Simulation summary

diamond cubic Si (Fd-3m), Ge on Si's site next to interstitial C, net spin 1 μB at charge +1 and 0 μB at charge 0; HSE06 + one-dimensional multiphonon theory (remark: other routes probably dominate; such values missed their lab check badly, and real capture can be far faster); direct multiphonon hole capture cross-section at 450 K, charge state 0 1.1e-15 cm²; Cp (300 K, direct multiphonon capture, defect charge q = 0 before capture) 1.1e-08 cm³/s; thermal activation energy of σp near 300 K, hole capture by the defect in charge state 0 0.03 eV